First-principles data

compound & case & functional & remark & result \\
\hline
freestanding (110)-oriented rutile SnO$_2$ (P42/mnm) film 6 cation layers thick & 2×1 cell, bare & r²SCAN+rVV10 & the same calculation in HSE06 missed its lab check; the k-mesh can miss a band edge & E$_{vac}$ − E$_{VBM}$(bulk) averaged over both surfaces 8.28 eV \\
a free-standing (100) film of 6 cation layers cut from rutile (P42/mnm) GeO2 & 2×2 cell, with 5 H2O taken up on each face per 51 Å² cell & one-shot HSE06 on r²SCAN+rVV10 orbitals and geometries & not checked against measurements; some molecules are loosely bound and turn easily; sensitive to the arrangement of H; the k-mesh can miss a band edge & average ionization potential of the two surfaces 7.55 eV; electron affinity referenced to the mean vacuum level of the two surfaces 3.40 eV; calculated band-gap energy (counting any surface states) 4.2 eV \\
unsupported 6-cation-layer slab model of the (100) surface of cubic fluorite CeO$_2$ (Fm-3m) & with 1 HF taken up on each face per 29 Å² cell & r²SCAN+rVV10 & not checked against measurements; sensitive to the arrangement of H; the k-mesh can miss a band edge & average ionization potential of the two surfaces 7.58 eV; electron affinity referenced to the mean vacuum level of the two surfaces 5.41 eV; calculated band-gap energy (counting any surface states) 2.2 eV \\
self-supporting (101)-cut sheet of tetragonal anatase (I41/amd) TiO$_2$ made up of 6 layers of cations & 2×1 cell, bare, doped with 1 N for O and 1 F for O per 39 Å² cell, dopants in the outermost cation layer & one-shot HSE06 on r²SCAN+rVV10 orbitals and geometries & not checked against measurements; the k-mesh can miss a band edge & ionisation energy I for the face near the dopant sites 7.89 eV; ionisation potential of the surface furthest from the dopants 7.98 eV \\